Calculated properties

r²SCAN+rVV10 run on Ta(110) at zero adsorbate coverage, etch step HF(g) → F (on 3 Ta) + H (on 3 Ta) (HF breaking its H-F bond), in-plane supercell area: 1.23 nm2 (remark: not checked against measurements; no saddle was found) finished: barrier height measured from the initial state of the reaction path = 0.00 eV
scalar-relativistic r²SCAN run on isolated neutral Al–Re atom pair, sign convention: + for a positive Re end, state: lowest found finished: dipole moment function μ(R) at R = 2 Å = 0.57 D, dipole moment function μ(R) at R = 2.2 Å = 0.59 D
DFT (LDA) run on rutile TiO2 with 1 N for O and 1 interstitial H in 8 formula units, lowest arrangement found, stress-free, space group Cm (remark: not checked against measurements) finished: computed band-gap energy = 2.00 eV
r²SCAN with HSE06 band edges run on monoclinic hafnium oxide, substitutional S impurity at the O site, 4e Wyckoff site, 3 Hf + 1 O neighbours, mean distance 2.19 Å, chemical potentials set to the elemental phases (remark: not checked against measurements) finished: formation energy for E_F in the middle of the band gap = 5.21 eV, stable charge state q at midgap E_F = 0.00 e